DFT results

CuSm3GeS7 in P63, #173; r2SCANh; high-frequency dielectric constant: 6.69; min ω_opt(Γ): 50 cm-1; maximum phonon frequency ω_max at Γ (with NAC): 449 cm-1
MgS in F-43m; QSGW with the vertex; quasiparticle band gap from QSGW including vertex corrections: 5.64 eV; lowest direct QP bandgap (QSGW incl. vertex correction): 5.64 eV
Bi2O2Se in I4/mmm; r2SCAN meta-GGA; density: 9.43 g/cm³; energy relative to competing phases: -49 meV atom⁻¹; energy of cohesion: 3.60 eV/atom
Zn2PI in I-42d, #122; r2SCAN meta-GGA; lattice thermal conductivity κa at 300 K from r2SCAN BTE calculations: 1.05 W/(m·K); component of the lattice thermal conductivity tensor along b at 300 K (DFT-r2SCAN, BTE): 1.05 W/(m·K); lattice thermal conductivity along the c axis at 300 K (BTE, r2SCAN): 1.13 W/(m·K); mean free path above which phonons carry half of the heat at 300 K (Boltzmann transport, r²SCAN): 6.9 nm; Tr(κL)/3 of the isotopically pure material at 300 K (BTE, r2SCAN functional): 1.08 W/(m·K); proportion of heat-carrying phonon scattering due to four-phonon interactions in an r2SCAN BTE calculation at 300 K: 27.0 %